Compound & Space group & Method & Result \\
\hline
Bi$_3$Al$_3$InAs & R3m, No. 160 & r²SCAN, with independent particles & film's extinction coefficient k at 365 nm 2.37; film's refractive index n at 365 nm 4.23 \\
BaNi2Ge2 & I4/mmm & r²SCAN & net moment 0.00 μB per atom \\